DFT results

Crystal, Space group, Method, Computed band gap [eV]
GeSi2O6, Pbcn, DFT-HSE06, 5.6
Sr2LaAlO5, C2, DFT-HSE06, 5.3
Al3O4(OH), P1, DFT-HSE06, 7.3
AlAmN2, Fdd2, DFT-HSE06, 1.8